formula; case; method; remark; result
shorted capacitor of polar (Pca21) Hf0.5Zr0.5O2 (001) on Ti-ended TiN(111) and under W(110); 8 cation planes thick, ordered alloy, rock-salt TiN and bcc W strained to fit the film, abrupt single-domain model, polarization counted from cubic fluorite, polarized toward the top interface, at the interface that the polarization points away from; r2SCAN+rVV10; not checked against measurements; "distance from the film's outermost cations to the electrode's first plane 2.80 Å; buckling of the electrode's first plane 0.16 Å; Bader charge of the nearer half of the electrode 6.23 e/nm²; mean Bader charge of the film's outermost O -1.40 e; greatest height of the film's O beyond its outermost cations 1.71 Å"
the gas-phase reaction GeMe(OMe)3 → GeMe(OMe)2 + OMe; -; CCSD(T)//PBE0-D3(BJ); not checked against measurements; bond dissociation enthalpy at 298 K 399.9 kJ/mol
decomposition of surface-bound Al(C2H5)(CH3) to surface-bound Al(C2H5) and CH3 on aluminum-terminated Al3Ta(110); -; harmonic transition-state theory on rev-vdW-DF2; "this method missed its lab check on barriers; the saddle has no imaginary mode on a rigid slab"; "log10 of the forward rate constant in s⁻¹ (200 °C) 8.1; log10 of the forward rate constant in s⁻¹ (300 °C) 8.7; log10 of the forward rate constant in s⁻¹ (400 °C) 9.2; log10 of the backward rate constant in s⁻¹ (300 °C, per site at unit coverages) 10.6"
the gas-phase dissociation Ta(NH2)3 → Ta(NH2)2 + NH2; -; B2GP-PLYP-D3(BJ)//ωB97X-D3(BJ); not checked against measurements; bond dissociation energy at 0 K 4.32 eV
transition structure for the gas-phase conversion of WCl5 and HOSiH2OSiH2OH into W(OSiH2OSiH2OH)Cl4 and HCl; "doublet path; second reactant: a molecular model of a pair of neighbouring silanols; surface modeled: silica"; ωB97X-D3(BJ); -; "H-Cl distance (forming bond) 1.48 Å; H-Cl Mayer bond order (forming bond) 0.60"
formation of Al(N(CH3)2)* and acac* from Al(N(CH3)2)(acac)* on the Al/Ir-terminated (110) facet of IrAl; acac: acetylacetonate; harmonic transition-state theory on r2SCAN+rVV10//rev-vdW-DF2; "the same calculation in rev-vdW-DF2 missed its lab check on barriers; the saddle has no imaginary mode on a rigid slab; the surface itself rearranges; a much lower path may exist; DFT didn't follow the whole path"; "log10 of the forward rate constant in s⁻¹ (200 °C) -6.6; log10 of the forward rate constant in s⁻¹ (300 °C) -3.4; log10 of the forward rate constant in s⁻¹ (400 °C) -1.2; log10 of the backward rate constant in s⁻¹ (300 °C, per site at unit coverages) 5.3"
gaseous Al(NEtMe)3⁻; doublet, anion of: tris(ethylmethylamido)aluminium; ωB97X-D3(BJ); the ion is at best metastable; zero-point energy 8.988 eV
amorphous mixed oxide of indium, gallium and zinc in the atomic proportions 2:1:1; Ga atom (bonded to 4 O at 1.83 to 1.88 Å), pristine structure from quench run 3; HSE06 on r2SCAN geometries; "such values missed their lab check; a learned potential made the glass"; quadrupole coupling C_Q of ⁷¹Ga -14.3 MHz
Si0.75Ge0.25(001)-2×1 with H surface coverage, in-plane lattice constant fixed to that of Si (ε = −1.0%); "reaction Si3H8(g) + H* → SiH3* + Si2H6(g) (exchange with a surface group; the molecule's Si atom gives one of its own H atoms to the leaving group, and takes the surface's) at a surface Si atom, A = 2.36 nm² per surface cell"; transition-state theory on ωB97M-V//r2SCAN+rVV10 with a CCSD(T) cluster correction; "not checked against measurements; one random arrangement of the alloy"; "log10 of the rate constant of crossing the barrier in s⁻¹ (from the adsorbed state, 800 °C) 3.5; log10 of the rate constant of crossing the barrier in s⁻¹ (from the adsorbed state, 1000 °C) 5.0"
amorphous In-Zn mixed oxide with a molar In-to-Zn ratio of 1:5; "Zn atom (bonded to 4 O; 3.13 Å from the defect) at interstitial H (charge -1; as H on metal; nearest metals Zn at 1.7 Å, Zn at 1.9 Å, Zn at 2.3 Å, Zn at 2.6 Å and Zn at 3.1 Å)"; r2SCAN meta-GGA; "such values missed their lab check; a learned potential made the glass; usually not the lowest form at this charge"; "quadrupole coupling C_Q of ⁶⁷Zn 27.5 MHz; field-gradient asymmetry η 0.23"
gas-phase fragmentation of SbFCl2⁺ to F⁺ and neutral SbCl2; -; ωB97M-V//ωB97X-D3(BJ); not checked against measurements; dissociation energy at 0 K 11.29 eV
free pair of neutral rubidium and yttrium atoms; zero of energy at infinitely separated atoms, lowest electronic state obtained; scalar-relativistic Hartree-Fock; not checked against measurements; "interaction energy (1.3 Å apart) 72.41 eV; interaction energy (1.4 Å apart) 51.82 eV; interaction energy (1.5 Å apart) 37.53 eV; interaction energy (1.6 Å apart) 27.44 eV; interaction energy (1.8 Å apart) 15.12 eV; interaction energy (2 Å apart) 8.488 eV"
wurtzite Al0.83Sc0.17N doped with 8.33% Y on the cation sites; 0 GPa, Al36Sc8Y4N48 quasirandom supercell, single configuration; r2SCAN meta-GGA; -; longitudinal sound speed along c at open circuit 9.07 km/s
RhCl(CO)2 on the mixed aluminum/rhodium-terminated RhAl (110) surface; -; detailed balance with unit sticking on rev-vdW-DF2; "this method missed its lab check on binding energies; some starts fell apart, so it may be short-lived"; "log10 of the desorption rate constant in s⁻¹ (200 °C) -16.7; log10 of the desorption rate constant in s⁻¹ (300 °C) -10.6; log10 of the desorption rate constant in s⁻¹ (400 °C) -6.4"
pristine (110) facet of Mo; ordered monolayer of the amine C10H6F17N (R-NH2 → RNH2*, R = 1H,1H,2H,2H-perfluorodecyl), 2.38 molecules/nm², 1 per cell; rev-vdW-DF2; "this kind of calculation missed its lab check; such tilts were far too large"; tilt of the tails from the surface normal 56 degrees
aqueous conversion of [Bi(NH3)6(H2O)]³⁺ (capped octahedral, singlet) to [Bi(NH3)6]³⁺ (octahedral, singlet); H₂O(l) used to balance the equation; LC-ωPBE-D3(BJ)/SMD//B3LYP-D4 with no outer waters; not checked against measurements; standard Gibbs energy change at 25 °C -3.4 kJ/mol